Calculated properties

1. FePdPt2O6 [Cmmm]: r2SCAN+U electron effective mass along the c axis 1.8 m0, me* along a 2.8 m0, electron mass parallel to the b-axis 4.6 m0
2. SrCaAsI [R3m]: r2SCAN+rVV10 effective mass of conduction electrons within the a–b plane 0.43 m0, electron effective mass along the c axis 0.45 m0
3. Rb₃PrTb₂Te₆ [C2/m]: r2SCAN+rVV10 electron mass parallel to the b-axis 0.42 m0, me* along a 0.43 m0, conduction-band effective mass normal to the (001) plane 0.72 m0
4. SrNi(CN)₄·5H₂O [C2/m]: r2SCAN+rVV10 conduction-band effective mass at 3° from the c axis 0.45 m0, conduction-band effective mass 3° off the bc-plane normal 1.3 m0
5. MgCo₃MnO₈ [C2]: r2SCAN+U effective mass of electrons at an angle of 18° to the crystallographic a axis 0.86 m0, electron mass parallel to the b-axis 2.3 m0, effective mass of electrons at an angle of 18° to the normal of the ab plane 5.2 m0
6. Ag2GeSeS2 [Cmc21]: DFT (r2SCAN) electron effective mass along the c axis 0.12 m0, electron mass parallel to the b-axis 0.19 m0, me* along a 0.20 m0
7. PtCr₂O₈ [C2/m]: r2SCAN+rVV10 electron mass parallel to the b-axis 0.82 m0, conduction-band effective mass 2° off the bc-plane normal 1.0 m0, conduction-band effective mass at 2° from the c axis 4.3 m0
8. potassium hexafluoroiodate (KIF₆) [R3̄]: DFT (r2SCAN) effective mass of conduction electrons within the a–b plane 3.9 m0, electron effective mass along the c axis 3.3 m0
9. Co₂P₅O₁₆ [P2/c]: r2SCAN+U electron mass parallel to the b-axis 12 m0, effective mass of electrons at an angle of 2° to the crystallographic a axis 16 m0
10. K₃Ra₂AmO₆ [C2/m]: DFT (r2SCAN) electron mass 12° off the [101] direction 3.3 m0, electron mass 11° off the [101̄] direction 4.4 m0, electron mass parallel to the b-axis 7.9 m0
11. Ni₂PdF₈ [C2/m]: r2SCAN+U effective mass of electrons at an angle of 2° to the crystallographic a axis 3.7 m0, electron mass parallel to the b-axis 4.0 m0, effective mass of electrons at an angle of 2° to the normal of the ab plane 31 m0
12. Hf(HPO₃)₂ [P3̄m1]: r2SCAN+rVV10 effective mass of conduction electrons within the a–b plane 0.67 m0, electron effective mass along the c axis 2.6 m0